DFT results

[DSH] FLi₆O₅P in F-43m: computed band gap Eg = 10.1 eV